Simulation summary

With derived from the RPA on formation and cohesion (on PBEsol's orbitals), we obtain for triclinic Li3Ga2H8(BH4) (#1) an E_form(RPA) normalised by the number of H atoms of -0.27 eV.

With r2SCAN, we obtain for Ce2FeReN6 (P21/c) a volume per atom of 11.3 Å³/atom.